First-principles data

AuBiO2 in P63/mmc
functional: rSCAN
calculated band gap: 0.69 eV